| crystal | space group | system | method | result |
|---|---|---|---|---|
| Br2 Fe1 I2 Li1 | #5 | +0.75% biaxial strain parallel to (001) | DFT-PBEsol | CBM effective mass 4.86 mₑ |
| ordered EuLaSb₀.₇₅As₀.₂₅ | #38 | - | MACE-MPA-0 (machine-learned potential) | atomic volume 32 Å³/atom |